compound; space group; system; functional; result
Cs4PdTe2Br2; Cmmm; interstitial H; the study of a defect (r2SCAN+rVV10, against HSE06's band edges); defect formation energy at mid-gap under the most favorable growth conditions 1.67 eV
SiB3 (silicon triboride); Imma, no. 74; H_i center; the study of a defect (r2SCAN, against HSE06's band edges); defect formation energy at mid-gap under the most favorable growth conditions 1.42 eV
HgK2S4Sn; I-42m, no. 121; Au_Hg center; the study of a defect (r2SCAN+rVV10, against HSE06's band edges); defect formation energy at mid-gap under the most favorable growth conditions 0.71 eV
AlITe; Pnma, no. 62; Be_Al center; the study of a defect (r2SCAN+rVV10, against HSE06's band edges, with one trapped carrier's self-interaction removed); defect formation energy at mid-gap under the most favorable growth conditions 0.65 eV
rhombohedral sodium niobate; R3c, no. 161; F_O center; the study of a defect (r2SCAN, against HSE06's band edges); defect formation energy at mid-gap under the most favorable growth conditions -1.18 eV
InO6Y3; R-3, no. 148; Ru_i center; the study of a defect (r2SCAN, against HSE06's band edges); "defect formation energy at mid-gap under the most favorable growth conditions 3.22 eV; Ru_i formation energy (EF at midgap, elemental Ru reference) 3.22 eV"
As3CsIn2Zn; P4_2/mmc, no. 131; H_i center; the study of a defect (r2SCAN+rVV10, against HSE06's band edges); defect formation energy at mid-gap under the most favorable growth conditions 1.41 eV
Ba2GeO4 (barium orthogermanate); Pna2_1, no. 33; Cl_i center; the study of a defect (r2SCAN, against HSE06's band edges, with one trapped carrier's self-interaction removed); "defect formation energy at mid-gap under the most favorable growth conditions 2.41 eV; Cl_i formation energy (EF at midgap, elemental Cl reference) 0.66 eV"
Zn4Ta2O9; P-3c1; interstitial H; the study of a defect (r2SCAN, against HSE06's band edges); defect formation energy at mid-gap under the most favorable growth conditions 0.63 eV
Cu2SiTe4Zn; Pmn2_1, no. 31; H_i center; the study of a defect (r2SCAN+rVV10, against HSE06's band edges); defect formation energy at mid-gap under the most favorable growth conditions 1.34 eV
As3B4S4; P-3, no. 147; H_i center; the study of a defect (r2SCAN+rVV10, against HSE06's band edges); defect formation energy at mid-gap under the most favorable growth conditions 1.84 eV
Ca2HfO6Si; P2_1/c, no. 14; Ag_i center; the study of a defect (r2SCAN, against HSE06's band edges); "defect formation energy at mid-gap under the most favorable growth conditions 7.01 eV; Ag_i formation energy (EF at midgap, elemental Ag reference) 7.01 eV"
Cd3Mg4S5Se2; I-4m2, no. 119; N_Se center; the study of a defect (r2SCAN, against HSE06's band edges, with one trapped carrier's self-interaction removed); defect formation energy at mid-gap under the most favorable growth conditions 2.72 eV
CuAlTe2 (copper aluminum ditelluride); P-4m2, no. 115; H_i center; the study of a defect (r2SCAN, against HSE06's band edges); defect formation energy at mid-gap under the most favorable growth conditions 1.52 eV
Li2Sn2Te3; P-3m1, no. 164; H_i center; the study of a defect (r2SCAN, against HSE06's band edges); defect formation energy at mid-gap under the most favorable growth conditions 1.52 eV
Mg2S2TeZn; Cmc2_1, no. 36; Cu_Zn center; the study of a defect (r2SCAN, against HSE06's band edges); defect formation energy at mid-gap under the most favorable growth conditions 0.45 eV
Ga2SbP; I-42d; interstitial H; the study of a defect (r2SCAN, against HSE06's band edges); defect formation energy at mid-gap under the most favorable growth conditions 2.02 eV
Br5I14IrNa2O14Y14; P-1, no. 2; Ca_Y center; the study of a defect (r2SCAN, against HSE06's band edges, with one trapped carrier's self-interaction removed); defect formation energy at mid-gap under the most favorable growth conditions -0.37 eV
LuYO2(O2); Cm; Sr on Y's site; the study of a defect (r2SCAN, against HSE06's band edges, with one trapped carrier's self-interaction removed); defect formation energy at mid-gap under the most favorable growth conditions -0.75 eV
Y2O2Se (yttrium oxyselenide); I4/mmm, no. 139; N_O center; the study of a defect (r2SCAN+rVV10, against HSE06's band edges, with one trapped carrier's self-interaction removed); defect formation energy at mid-gap under the most favorable growth conditions 0.96 eV
BAs (boron arsenide); P6_3mc, no. 186; H_i center; the study of a defect (r2SCAN+rVV10, against HSE06's band edges); defect formation energy at mid-gap under the most favorable growth conditions 3.05 eV
Ba3BiLiTe2; Cmce, no. 64; H_i center; the study of a defect (r2SCAN+rVV10, against HSE06's band edges); defect formation energy at mid-gap under the most favorable growth conditions 0.84 eV
enargite-type copper selenophosphate; -; Si_P center; the study of a defect (r2SCAN, against HSE06's band edges); defect formation energy at mid-gap under the most favorable growth conditions -0.04 eV
zinc-blende GaAs; F-43m; interstitial H; the study of a defect (r2SCAN, against HSE06's band edges); defect formation energy at mid-gap under the most favorable growth conditions 2.16 eV
AlAsSZn; Pmn2_1, no. 31; Cu_Zn center; the study of a defect (r2SCAN, against HSE06's band edges, with one trapped carrier's self-interaction removed); defect formation energy at mid-gap under the most favorable growth conditions 0.16 eV
Be4PoTe3; Pmn21; interstitial H; the study of a defect (r2SCAN+rVV10, against HSE06's band edges); defect formation energy at mid-gap under the most favorable growth conditions 1.34 eV
AgBS2; I-42d, no. 122; Be_B center; the study of a defect (r2SCAN+rVV10, against HSE06's band edges); defect formation energy at mid-gap under the most favorable growth conditions -0.27 eV
Ge2La6RuS14; P3, no. 143; H_i center; the study of a defect (r2SCAN, against HSE06's band edges); defect formation energy at mid-gap under the most favorable growth conditions 1.48 eV
Be4CdTe5; Pmn2_1, no. 31; H_i center; the study of a defect (r2SCAN, against HSE06's band edges); defect formation energy at mid-gap under the most favorable growth conditions 1.26 eV
GeS (germanium monosulfide); Ama2, no. 40; H_i center; the study of a defect (r2SCAN+rVV10, against HSE06's band edges); defect formation energy at mid-gap under the most favorable growth conditions 0.96 eV
chalcopyrite AgInSe2; I-42d; interstitial H; the study of a defect (r2SCAN, against HSE06's band edges); defect formation energy at mid-gap under the most favorable growth conditions 1.20 eV
K2NiF4-type calcium orthogermanate; -; Ru_i center; the study of a defect (r2SCAN, against HSE06's band edges); "defect formation energy at mid-gap under the most favorable growth conditions 5.62 eV; Ru_i formation energy (EF at midgap, elemental Ru reference) 5.62 eV"